DFT results

Crystal & System & Method & Remark & Smallest eigenvalue of the static dielectric tensor & Intermediate principal static dielectric constant & Maximum principal static relative permittivity \\
\hline
rutile TiO2 with 2 Al for Ti and 1 O vacancy in 16 formula units & lowest arrangement found, (101) film strained 50% of the way to the lattice of IrO2, space group Cm, the ideal rutile cell's axes, single domain at 0 K and fixed strain & LDA & the same calculation in r2SCAN+rVV10 missed its lab check; the rutile cell can't hold a distortion that may lower it; functionals give different space groups; for one orientation of the dopants; the cell is polar, so this may be a frozen ferroelectric's response; undoped rutile TiO2 comes out much too soft & 59.2 & 94.8 & 386 \\
Al-doped rutile TiO$_{2}$ with 1 Al replacing Ti and 1 interstitial H per 8 formula units & (101) layer lattice-matched by strain to RuO$_{2}$, lowest in energy of the arrangements tried, space group P1, parent rutile cell axes, single domain under constant strain at 0 K & LDA & the same calculation in r2SCAN+rVV10 missed its lab check; for one orientation of the dopants; undoped rutile TiO2 comes out much too soft & 64.8 & 110 & 120 \\
Sr$_{3}$Ti$_{2}$O$_{7}$ (Ruddlesden-Popper) & (001) layer, +1% equibiaxial strain, I4/mmm monodomain, Ruddlesden-Popper aristotype axes a ≤ b, constant-strain conditions at 0 K & r²SCAN+rVV10 with PBEsol's Born charges and ε∞ & this method missed its lab check; functionals disagree on whether it's polar & 25.9 & 890 & 1030 \\
perovskite SrTiO$_{3}$ with 1 Ga and 1 Ta both substituting for Ti per 8 formula units & lowest arrangement found, stress-free, space group R3, pseudocubic axes a ≤ b ≤ c, single domain at 0 K and fixed strain & r²SCAN+rVV10 with PBEsol's Born charges and ε∞ & this method missed its lab check; functionals disagree over twofold along one direction; functionals disagree on whether it's polar; the cell is polar, so this may be a frozen ferroelectric's response; omits the quantum motion that keeps real SrTiO3 non-polar & 233 & 268 & 268 \\
rutile TiO$_{2}$ codoped with 2 Sc_Ti and 1 W_Ti per 8 f.u. & single-domain Imm2 phase, lowest-energy configuration sampled, clamped at its stress-free lattice, 0 K, parent rutile axes ordered a ≤ b & r²SCAN+rVV10 with PBEsol's Born charges and ε∞ & this method missed its lab check; the cell is polar, so this may be a frozen ferroelectric's response; undoped rutile TiO2 comes out much too soft & 29.6 & 97.9 & 113 \\
perovskite CaTiO3 with 1 Zr for Ti in 8 formula units & stress-free, space group P1, pseudocubic axes a ≤ b ≤ c, single domain at 0 K and fixed strain & PBEsol & the same calculation in r2SCAN+rVV10 missed its lab check; the cell is polar, so this may be a frozen ferroelectric's response; r2SCAN+rVV10 overestimates undoped CaTiO3's permittivity & 109 & 122 & 166 \\
Ba$_{3}$Ti$_{2}$O$_{7}$ (Ruddlesden-Popper) & stress-free, space group Fmm2, the ideal Ruddlesden-Popper cell's axes a ≤ b, single domain at 0 K and fixed strain & r²SCAN+rVV10 with PBEsol's Born charges and ε∞ & this method missed its lab check; functionals disagree over twofold along one direction; functionals disagree on how polar it is; the cell is polar, so this may be a frozen ferroelectric's response & 27.6 & 44.2 & 70.6 \\
Zr-doped rutile TiO$_{2}$ (1 Zr replacing Ti in 8 formula units) & film orientation: (001), biaxial strain: -2%, SG: C2/m, axes: ideal rutile cell, a ≤ b, T: 0 K, single domain, constant strain & r²SCAN+rVV10 with PBEsol's Born charges and ε∞ & this method missed its lab check; functionals disagree on whether it's polar; undoped rutile TiO2 comes out much too soft & 157 & 180 & 330 \\
perovskite SrTiO3 with 1 Sr vacancy and 1 O vacancy in 4 formula units & lowest arrangement found, stress-free, space group P1, pseudocubic axes a ≤ b ≤ c, single domain at 0 K and fixed strain & PBEsol & the same calculation in r2SCAN+rVV10 missed its lab check; functionals disagree over twofold along one direction; functionals disagree on whether it's polar; the cell is polar, so this may be a frozen ferroelectric's response; omits the quantum motion that keeps real SrTiO3 non-polar & 19.1 & 37.3 & 52.4 \\
aluminum- and fluorine-doped TiO$_{2}$ anatase (2 Al in place of titanium and 2 F in place of oxygen in 8 formula units) & most stable of the configurations tested, unstressed P2221 structure, axes as in ideal anatase with a ≤ b, single-domain constant-strain values at 0 K & LDA & the same calculation in r2SCAN+rVV10 missed its lab check & 14.3 & 34.2 & 35.7 \\
rutile TiO2 with 1 Ge for Ti in 8 formula units & (101) film clamped to the lattice of MoO2, space group P1, the ideal rutile cell's axes, single domain at 0 K and fixed strain & PBEsol & the same calculation in r2SCAN+rVV10 missed its lab check; the cell is polar, so this may be a frozen ferroelectric's response; undoped rutile TiO2 comes out much too soft & 56.0 & 99.9 & 133 \\
perovskite-phase SrTiO$_{3}$ with In occupying 1 of the Ti sites and F occupying 1 of the O sites in 8 formula units & lowest-energy config. found, stress = 0, SG P1, pseudocubic a ≤ b ≤ c, single domain, 0 K, const. strain & PBEsol & the same calculation in r2SCAN+rVV10 missed its lab check; the cell is polar, so this may be a frozen ferroelectric's response; omits the quantum motion that keeps real SrTiO3 non-polar & 59.9 & 97.8 & 118 \\